We ran HSE06 hybrid DFT on BiRhTe in P213, No. 198 and found that its calculated band gap is 0.38 eV.